{"formula": "a-InGaZnO4 obtained at a quenching rate of 270 K ps⁻¹", "case": "Zn atom (bonded to 5 O; 3.86 Å from the defect) at an O vacancy (charge +2; the missing O was bonded to 2 In and 1 Zn; nearest metals Zn at 2.0 Å, In at 2.0 Å, In at 2.6 Å, Ga at 3.1 Å and Ga at 3.2 Å)", "xc": "r2SCAN", "remark": "not checked against measurements; a learned potential made the glass; without the cell's charged background, about 0.2 eV higher per unit of positive charge; with the core hole its sign may differ", "initial-state ΔBE(Zn 1s) vs. the Zn mean in the defect-free film [eV]": -0.22, "initial-state Zn 1s core-level binding energy shift relative to the same atom in the defect-free structure [eV]": -0.03}